DFT results

| compound | symmetry | method | result |
|---|---|---|---|
| Cs₅PdAuO₂ | P4/mmm | r2SCAN+rVV10 | DOS at EF with SOC 0.70 per eV per atom |
| Zr5Co2Bi | I4/mcm | r²SCAN | mean Bader effective charge QB of Zr 1.17 e; mean Bader effective charge QB of Co -2.07 e; mean Bader effective charge QB of Bi -1.73 e |
| Os₃Al₂Si₃ | P1̄ | HSE06 | calculated direct band gap 1.13 eV; calculated Eg (with SOC) 1.10 eV; calculated minimum vertical band gap in the presence of SOC 1.10 eV |
| Y₂Pd₂Pt₄P | I4/mmm | r²SCAN | volume 17.6 Å^3/atom |
| ZrTi₂Pt₉ | P4/mmm | r²SCAN | mean Zr Bader volume 11.3 Å³; mean Ti Bader volume 8.9 Å³; mean Pt Bader volume 17.4 Å³ |
| Sr2Ni4SnAs3 | P-4m2 | r²SCAN | reflectivity (450 nm) 28 %; reflectivity (550 nm) 42 %; reflectivity (633 nm) 51 %; reflectivity (650 nm) 52 % |
| RbOsIrP2 | I-4m2 | r²SCAN | mean Rb Bader volume 26.3 Å³; mean Os Bader volume 19.1 Å³; mean Ir Bader volume 19.9 Å³; mean P Bader volume 21.1 Å³ |
| YFeSi₂ | P2₁/m | r²SCAN | product of resistivity and electron mean free path along the least favourable axis 42.8 ×10⁻¹⁶ Ω m² |